| Formula | Space group | Functional | Remark | E_f [eV per atom] | observed |
|---|---|---|---|---|---|
| ZrSnSe2Te2 | P3m1, #156 | rVV10 | - | -0.61 | - |
| SrBe2P2 | I4/mmm, #139 | MACE-MPA-0 (machine-learned potential) | - | -0.70 | - |
| beta-cristobalite silica | I-42d, #122 | SCAN+rVV10 | - | -3.10 | SiO2 (alpha quartz, P3121): formation enthalpy -910.7 kJ/mol (single crystal, 298.15 K) |
| CdSn3Te4 | P4/mmm, #123 | DFT-PBEsol | - | -0.28 | - |
| CaCuCN | P4/nmm, #129 | SCAN | - | -0.39 | - |
| Cs2PoCl6 | Fm-3m, #225 | DFT-r2SCAN | - | -1.63 | - |
| LaCoIn5 | P4/mmm, #123 | MS1 | - | -0.34 | - |
| V4Fe5CoAl2 | I4/mmm, #139 | DFT-r2SCAN | doubtful | -0.16 | - |
| chalcostibite CuSbS2 | Pnma | AM05 | doubtful: it includes the strain energy of another functional's geometry | -0.22 | formation enthalpy -119 kJ/mol (298 K, EMF) |
| CuC2NH2Br | P-1, #2 | PET-MAD-S 1.6+D3(BJ) (machine-learned potential) | - | -0.15 | - |
| ordered Zr4Al0.5In0.5 | P4/m, #83 | TM | - | -0.19 | - |
| Ru2Al3 | I4/mmm | rev-vdW-DF2 | - | -0.68 | - |
| AlHfPtPd | F-43m, #216 | vdW-DF-cx | doubtful: it includes the strain energy of another functional's geometry | -0.96 | - |
| Rh2NiZn4 | I4/mmm, #139 | optB86b-vdW | - | -0.30 | - |
| AuInSn | F-43m, #216 | PET-OMAD-S (machine-learned potential) | - | -0.20 | - |
| Nb2Mo2VCr3C4 | I4mm, #107 | DFT-HSE06 | - | -0.01 | - |
| ordered Mg0.5Zn0.5O | P-4m2, #115 | DFT (LDA) | - | -2.18 | - |
| ZnPd2In | P4/mmm, #123 | SevenNet-0 (machine-learned potential) | - | -0.53 | - |
| ordered Ga0.25Al0.75 | C2/m, #12 | PET-MAD-S 1.6 (machine-learned potential) | - | 0.04 | - |
| CuAgZnSiSTe3 | P1, #1 | PET-MAD-S 1.6 (machine-learned potential) | - | -0.31 | - |
| GaSb3SeTe5 | Pm, #6 | SCAN+rVV10 | doubtful: it includes the strain energy of another functional's geometry | -0.13 | - |
| Mg6IrPd2 | P-3m1, #164 | PET-OMAD-S (machine-learned potential) | - | -0.37 | - |
| Mo3PdSe8 | R-3, #148 | DFT (LDA) | doubtful: it includes the strain energy of another functional's geometry | -0.23 | - |
| CrNbWN3 | P3m1, #156 | TM | not the ground state; doubtful | -0.62 | - |